Compound	Symmetry	Case	Method	Remark	Result
ZrTiPd	I4mm	hafnium atom occupying a titanium lattice site (Hf_Ti), 1 in 9	r2SCAN	-	substitution energy -0.12 eV
Ni4AgAl5	P4/mmm	(101)-oriented surface, 11.3 Å film	PBEsol	-	γ_surf 2.16 J/m²
Tl2ZnSnSe4	I-42m	(100)-oriented surface, 8.0 Å film	PBEsol	-	γ_surf 0.19 J/m²
Bi2Sb2S3Te3	Pm	sheet, 2 layers	HSEsol+SOC	doubtful: the gap is so narrow that the bands may be inverted	conduction-band effective mass 0.14 mₑ
Ti6CN5	P-3m1	B substituting for N (site 3 of 3), 1 in 20	r2SCAN	-	substitution energy 2.64 eV
Ti3Fe2Al	P4/mmm	-	PBEsol	-	mean atomic volume 13.6 Å³/atom
Sc2S	P4/nmm	(101)-oriented surface, 10.1 Å film	r2SCAN	-	electron work function 3.43 eV
NbW2S3Te3	Cm	sheet, 3 layers	r2SCAN+rVV10	-	energy of cleavage 0.36 J/m²
Ga4Al4P7As	R3m	neutral gallium vacancy (V_Ga) (site 1 of 4), 48-atom cell, from the pure elements	r2SCAN	-	E_form 4.85 eV
cubic SnTe	-	sodium atom occupying a tin lattice site (Na_Sn), 1 in 16	TM	doubtful: it includes the strain energy of another functional's geometry	substitution energy -1.04 eV
K2PuCl6	C2/m	(110)-oriented surface, 11.7 Å film	HSE06	doubtful: it includes the strain energy of another functional's geometry	γ_surf 0.03 J/m²
Ti4SiC2Sb	P-6m2	(11-20)-oriented surface, 7.8 Å film	r2SCAN+SOC	-	calculated band-gap energy 0.00 eV